A neutral missing Pb atom (VPb) (site 2 of 3) in Pb6MgS7 (space group P-1, triclinic) (28-atom cell, from the pure elements) was studied in OFR2 (remark: doubtful: it includes the strain energy of another functional's geometry), where its formation energy equals 2.6 eV.

A sheet of NbMo3S8 (space group Cm) (1 layer) was studied in r2SCAN+D3(BJ), where its formation energy from the elements equals -1.0 eV/atom.

The (11-20) surface of La2CoMnO6 (space group R-3) (10.9 Å film) was studied in r2SCAN+rVV10 (remark: doubtful: it includes the strain energy of another functional's geometry), where its specific surface energy equals 1.3 J m⁻².

MoSnPtS6 (space group P312, trigonal) was studied in DFT (r2SCAN), where its computed band gap equals 0.3 eV.